Simulation summary

Co2AgSn (Fm-3m); PET-OMat-S (machine-learned potential) (remark: not the ground state; without LO-TO splitting); highest Γ-point phonon frequency: 216 cm⁻¹
InAl2N3 (Cm); GGA-PBE (remark: doubtful); reciprocal of the direction-averaged inverse hole effective mass: 1.121 m0
WMo3S5Se3 (Cm); GFN1-xTB (tight binding) (remark: doubtful: it relaxed to a cell whose proportions differ from the given one's by over 8%); calculated E_g (direct): 1.433 eV
CdZn4S5 (R3m), shear strain of +1.5% between the [0001] and [1-100] directions; Stillinger-Weber (force field); strain energy: 0.368 meV per atom; shear stress τ: 0.382 GPa
PbBaZr2O6 (P4/mmm), [100] axis strained uniaxially by +2%; GGA-PBEsol; cell volume per atom: 14.6 A^3/atom
t-HfO2; GW (G₀W₀@LDA); calculated E_g (direct): 6.685 eV [experiment: HfO2 (phase not stated): smallest direct gap 5.9 eV]
In3Au (Fm-3m), constrained to the In3Ga lattice; MS2; density of states N(E) averaged over approximately E_F ± 0.2 eV: 0.413 states/eV per atom
In2Al2N3P (Pmm2), +1.5% isotropic strain within the (001) plane; r²SCAN; cell volume per atom: 15.0 A^3/atom